First-principles data

Ti6VZn5 (Cmmm)
functional: r²SCAN
average atomic basin volume of titanium from Bader analysis: 12.2 Å³
average atomic basin volume of vanadium from Bader analysis: 17.2 Å³
average atomic basin volume of zinc from Bader analysis: 18.9 Å³

AmRb3P2S8 (P21)
functional: r2SCAN+rVV10
average atomic basin volume of rubidium from Bader analysis: 27.6 Å³
average atomic basin volume of americium from Bader analysis: 20.0 Å³
average atomic basin volume of phosphorus from Bader analysis: 9.8 Å³
average atomic basin volume of sulfur from Bader analysis: 30.9 Å³

CaPb2As2 (R-3m)
functional: r2SCAN+rVV10
average atomic basin volume of calcium from Bader analysis: 14.4 Å³
average atomic basin volume of lead from Bader analysis: 30.7 Å³
average atomic basin volume of arsenic from Bader analysis: 33.2 Å³

RaCO3 (Pnma)
functional: r²SCAN
average atomic basin volume of radium from Bader analysis: 28.6 Å³
average atomic basin volume of carbon from Bader analysis: 3.2 Å³
average atomic basin volume of oxygen from Bader analysis: 16.8 Å³

MgGe2Br6 (C2/m)
functional: r2SCAN+rVV10
average atomic basin volume of magnesium from Bader analysis: 6.0 Å³
average atomic basin volume of germanium from Bader analysis: 17.5 Å³
average atomic basin volume of bromine from Bader analysis: 35.7 Å³

Sr2Ir3PtSi4 (P-4m2)
functional: r²SCAN
average atomic basin volume of strontium from Bader analysis: 16.2 Å³
average atomic basin volume of iridium from Bader analysis: 24.5 Å³
average atomic basin volume of platinum from Bader analysis: 22.1 Å³
average atomic basin volume of silicon from Bader analysis: 12.3 Å³

RuSbO4 (I41md)
functional: r²SCAN
average atomic basin volume of ruthenium from Bader analysis: 11.8 Å³
average atomic basin volume of antimony from Bader analysis: 9.3 Å³
average atomic basin volume of oxygen from Bader analysis: 11.6 Å³

TiScP2 (R-3m)
functional: r²SCAN
average atomic basin volume of scandium from Bader analysis: 10.3 Å³
average atomic basin volume of titanium from Bader analysis: 9.8 Å³
average atomic basin volume of phosphorus from Bader analysis: 23.9 Å³

Hf3NiAl2C (Fd-3m)
functional: r²SCAN
average atomic basin volume of hafnium from Bader analysis: 14.5 Å³
average atomic basin volume of nickel from Bader analysis: 23.0 Å³
average atomic basin volume of aluminum from Bader analysis: 13.3 Å³
average atomic basin volume of carbon from Bader analysis: 14.1 Å³

InSr3O (P63/mmc)
functional: r2SCAN+rVV10
average atomic basin volume of strontium from Bader analysis: 21.7 Å³
average atomic basin volume of indium from Bader analysis: 62.1 Å³
average atomic basin volume of oxygen from Bader analysis: 16.0 Å³

Cr6WV5 (Cmmm)
functional: r²SCAN
average atomic basin volume of vanadium from Bader analysis: 11.3 Å³
average atomic basin volume of tungsten from Bader analysis: 18.5 Å³
average atomic basin volume of chromium from Bader analysis: 13.3 Å³

AuNi4Nb (F-43m)
functional: r²SCAN
average atomic basin volume of niobium from Bader analysis: 12.8 Å³
average atomic basin volume of nickel from Bader analysis: 11.0 Å³
average atomic basin volume of gold from Bader analysis: 17.9 Å³

BaTa3Se6 (P63/mcm)
functional: r2SCAN+rVV10
average atomic basin volume of barium from Bader analysis: 31.0 Å³
average atomic basin volume of tantalum from Bader analysis: 14.4 Å³
average atomic basin volume of selenium from Bader analysis: 29.8 Å³

GaCoFeSi (F-43m)
functional: r²SCAN
average atomic basin volume of iron from Bader analysis: 11.0 Å³
average atomic basin volume of cobalt from Bader analysis: 11.3 Å³
average atomic basin volume of gallium from Bader analysis: 10.2 Å³
average atomic basin volume of silicon from Bader analysis: 11.4 Å³

IrFeHf2 (P4/mmm)
functional: r²SCAN
average atomic basin volume of hafnium from Bader analysis: 13.2 Å³
average atomic basin volume of iron from Bader analysis: 17.0 Å³
average atomic basin volume of iridium from Bader analysis: 22.7 Å³

Rb2CuV2O12P2 (P21/c)
functional: r2SCAN+U
average atomic basin volume of rubidium from Bader analysis: 26.1 Å³
average atomic basin volume of copper from Bader analysis: 11.1 Å³
average atomic basin volume of vanadium from Bader analysis: 7.3 Å³
average atomic basin volume of phosphorus from Bader analysis: 2.7 Å³
average atomic basin volume of oxygen from Bader analysis: 15.6 Å³

SnPbTl2Cl6 (P21/c)
functional: r2SCAN+rVV10
average atomic basin volume of thallium from Bader analysis: 31.0 Å³
average atomic basin volume of lead from Bader analysis: 23.7 Å³
average atomic basin volume of tin from Bader analysis: 21.6 Å³
average atomic basin volume of chlorine from Bader analysis: 32.4 Å³

Ga2Pt3Ge (P21/m)
functional: r²SCAN
average atomic basin volume of platinum from Bader analysis: 19.7 Å³
average atomic basin volume of gallium from Bader analysis: 11.8 Å³
average atomic basin volume of germanium from Bader analysis: 13.5 Å³

Pd2NiF9 (P321)
functional: r2SCAN+U
average atomic basin volume of nickel from Bader analysis: 9.4 Å³
average atomic basin volume of palladium from Bader analysis: 11.2 Å³
average atomic basin volume of fluorine from Bader analysis: 13.6 Å³

Hf3Mo3AsP2 (P-62m)
functional: r²SCAN
average atomic basin volume of hafnium from Bader analysis: 13.2 Å³
average atomic basin volume of molybdenum from Bader analysis: 17.1 Å³
average atomic basin volume of arsenic from Bader analysis: 16.5 Å³
average atomic basin volume of phosphorus from Bader analysis: 18.7 Å³

PtFeNb2 (P4/mmm)
functional: r²SCAN
average atomic basin volume of niobium from Bader analysis: 14.1 Å³
average atomic basin volume of iron from Bader analysis: 13.8 Å³
average atomic basin volume of platinum from Bader analysis: 19.8 Å³

Hf3GeO8 (P-43m)
functional: r²SCAN
average atomic basin volume of hafnium from Bader analysis: 9.7 Å³
average atomic basin volume of germanium from Bader analysis: 6.7 Å³
average atomic basin volume of oxygen from Bader analysis: 11.5 Å³

Ag2CaSrP2 (P-3m1)
functional: r²SCAN
average atomic basin volume of strontium from Bader analysis: 18.8 Å³
average atomic basin volume of calcium from Bader analysis: 13.7 Å³
average atomic basin volume of silver from Bader analysis: 22.3 Å³
average atomic basin volume of phosphorus from Bader analysis: 27.6 Å³

PuNpO6Br2 (C2/m)
functional: r2SCAN+U
average atomic basin volume of neptunium from Bader analysis: 14.9 Å³
average atomic basin volume of plutonium from Bader analysis: 15.4 Å³
average atomic basin volume of bromine from Bader analysis: 33.4 Å³
average atomic basin volume of oxygen from Bader analysis: 16.9 Å³